Simulation summary

- CuS (P42/mmc), Al substituting for Cu, 1 in 16: PBEsol electronic density of states near the Fermi level (within about 0.4 eV) 0.388 states/eV per atom
- GaInS3(0 1 0) (#8), t_film = 3.8 Å: PBE+D3 electron affinity 3.98 eV